compound	case	theory	remark	result
added Mo atom in a-Ti37Al27C36	relaxed from the largest voids, site-averaged	PBEsol on r²SCAN geometries	the same calculation in r2SCAN missed its lab check; a learned potential made the glass; single hops understate the barrier to diffusion	lowest single-hop migration barrier 1.67 eV; solution energy at the easiest hop's saddle against bulk Mo 1.76 eV
an extra Ru atom in amorphous Ru72B28	relaxed from the largest voids, mean over sites	RPBE on r²SCAN geometries	the same calculation in r2SCAN missed its lab check; a learned potential made the glass; other atoms move most in some hops; a lower path may be missing; single hops understate the barrier to diffusion	lowest single-hop migration barrier 1.71 eV
an extra Mo atom in amorphous Ti47N33O20	relaxed from the largest voids, mean over sites	PBEsol on r²SCAN geometries	the same calculation in r2SCAN missed its lab check; a learned potential made the glass; the glass settled further at some sites; other atoms move most in some hops; single hops understate the barrier to diffusion	lowest single-hop migration barrier 1.66 eV; solution energy at the easiest hop's saddle against bulk Mo 2.63 eV